First-principles data

r2SCAN run on CaB6C2 (space group Cmmm, no. 65) finished: net magnetic moment = 0.00 μB per atom
HSE06+D3 run on ScCrS3 (space group P6322) finished: net magnetic moment = 0.00 μB per atom